Computed values

With DFT-r2SCAN, we obtain for Pd8Zn3As2 (Cmmm) a plasma frequency ωp of 3.71 eV, a Fermi velocity vF (rms) of 5.78 ×10⁵ m/s, an electrical resistivity times electron MFP of 22.2 ×10⁻¹⁶ Ω m², a min. plasma freq. of 3.28 eV, a highest plasma frequency ωp in any direction of 4.14 eV and an electrical resistivity times electron mean free path (ρ·λ) for transport along the best axis of 19.2 ×10⁻¹⁶ Ω m².